DFT results

Within RPBE//rev-vdW-DF2, the reaction Ru(cymene)(tmm)* → Ru(cyclo[C(C(CH3)2)CHCHC(CH3)CHCH])(tmm)* + H* on Ru(0001) precovered with 3.8 NH per nm² (1.59 nm² cell, cymene: p-cymene, tmm: trimethylenemethane) (remark: any barrier to entering the layer is left out) is found to have an energy of the transition state relative to the gas-phase reactant of 2.50 eV.
Within r2SCAN+rVV10//rev-vdW-DF2, the reaction HCOOH* → COOH* + H* on Ir(211) precovered with 1.8 CH2CHCH2 per nm² (1.09 nm² cell) (remark: the same calculation in rev-vdW-DF2 missed its lab check on clean surfaces' barriers; any barrier to entering the layer is left out) is found to have an energy of the transition state relative to the gas-phase reactant of -1.20 eV.